First-principles data

trigonal ordered Sn0.25Ge0.75 (space group P3m1, No. 156), Sn-site In (site 2 of 2), 25% In; PW91; calculated gap between filled and empty levels 0.000 eV